Computed values

compound & symmetry & system & theory & remark & result \\
\hline
Pt4GeSi3 & Pm & +1% uniaxial strain along [100] & LDA & - & average DOS within approximately ±0.2 eV of the Fermi level 0.235 states/eV per atom; elastic strain energy 0.769 meV per atom; uniaxial normal stress (compression negative) 1.512 GPa \\
AgBi3 & Cmmm & - & r²SCAN & - & average DOS within approximately ±0.2 eV of the Fermi level 0.523 states/eV per atom; average electron speed at the Fermi level 8.297 10⁵ m/s \\
monoclinic IrPt3Si4 & #6 & +1.2% biaxial strain parallel to (010) & LDA & - & average DOS within approximately ±0.2 eV of the Fermi level 0.246 states/eV per atom \\
cubic Co3Au & #221 & - & r²SCAN & - & average DOS within approximately ±0.2 eV of the Fermi level 0.707 states/eV per atom; average electron speed at the Fermi level 3.819 10⁵ m/s; spin polarisation in the vicinity of the Fermi level -64.74 %; maximum atom-resolved spin moment 1.939 μ_B \\
NiAs-type molybdenum mononitride & #194 & uniaxially strained by +3% along [11-20] & r2SCAN+rVV10 & - & average DOS within approximately ±0.2 eV of the Fermi level 0.454 states/eV per atom; average electron speed at the Fermi level 7.068 10⁵ m/s \\
rhombohedral GaPbTe & #166 & -1% biaxial strain parallel to (0001) & r2SCAN+rVV10 & - & average DOS within approximately ±0.2 eV of the Fermi level 0.468 states/eV per atom; elastic strain energy 1.431 meV per atom; mean in-plane stress σ∥ (positive = tensile) -0.666 GPa \\
rock-salt zinc sulfide & #225 & - & GGA-PBE & doubtful & average DOS within approximately ±0.2 eV of the Fermi level 0.112 states/eV per atom \\
PbSiGe2 & P-4m2 & +1% biaxial strain in the (001) plane & rSCAN & - & average DOS within approximately ±0.2 eV of the Fermi level 0.049 states/eV per atom \\
rhombohedral TiVO4 & #166 & same cell size and shape as TiZrO4 & GGA-PBEsol & - & average DOS within approximately ±0.2 eV of the Fermi level 0.597 states/eV per atom; spin polarisation in the vicinity of the Fermi level 99.98 %; maximum atom-resolved spin moment 1.085 μ_B \\
monoclinic Ti3VSi4 & #6 & at 20 gigapascals & r²SCAN & - & average DOS within approximately ±0.2 eV of the Fermi level 0.440 states/eV per atom \\
orthorhombic Mn2ZnS3 & #71 & ε = +4.5% along [001], all other strain components zero & LDA & not the ground state & average DOS within approximately ±0.2 eV of the Fermi level 0.565 states/eV per atom; spin polarisation in the vicinity of the Fermi level -19.40 %; maximum atom-resolved spin moment 3.960 μ_B \\
Mn3IrAl3Sn & P-6m2 & -0.8% biaxial strain in the (0001) plane & GGA-PBE & - & average DOS within approximately ±0.2 eV of the Fermi level 0.674 states/eV per atom; spin polarisation in the vicinity of the Fermi level -23.20 %; maximum atom-resolved spin moment 1.902 μ_B; elastic strain energy 1.895 meV per atom; mean in-plane stress σ∥ (positive = tensile) -2.682 GPa \\